Crystal & Symmetry & Case & Theory & Result \\
\hline
ordered In0.5Al1.5BN3 & P3m1, No. 156 & - & DFT-LDA & hole effective mass (harmonic mean over directions) 0.755 m0 \\
ordered PbTi0.5Zr0.5O3 & Amm2, No. 38 & - & revPBE & hole effective mass (harmonic mean over directions) 0.565 m0 \\
GeSnO3 & Amm2, No. 38 & - & DFT (PBE) & hole effective mass (harmonic mean over directions) 1.775 m0 \\
Cs2TeSe2 & Cmc21, No. 36 & uniaxial [010] strain of +0.8% & DFT (PBE) & hole effective mass (harmonic mean over directions) 1.578 m0; ΔE vs. the undeformed cell 0.105 meV atom⁻¹; stress along the uniaxial loading direction (positive for tension) 0.151 GPa \\